a-InGaZnO<sub>4</sub> at a low density of 5.53 g/cm³, H atom (neighbours Ga at 1.53 Å (which has 3 O); nearest O at 2.35 and 2.49 Å) at interstitial H (charge -1; as H on metal; nearest metals Ga at 1.5 Å, Ga at 2.5 Å, Zn at 2.8 Å, Ga at 3.3 Å and Ga at 3.4 Å)
functional: LAK on r2SCAN geometries
remark: such values missed their lab check, which had only other elements; a learned potential made the glass; usually not the lowest form at this charge; includes a lasting rearrangement of the glass
electric quadrupole coupling constant C_Q of the ²H nucleus: 0.087 MHz
electric-field-gradient (EFG) asymmetry η: 0.11